First-principles data

Compound & Space group & Method & Remark & Enthalpy of mixing ΔH$_{mix}$ from the F$\bar{4}$3m end members GaP and GaSb [meV/atom] \\
\hline
ordered GaSb$_{0.5}$P$_{0.5}$ & P$\bar{4}$m2, no. 115 & rSCAN & doubtful: it includes the strain energy of another functional's geometry & 73.89 \\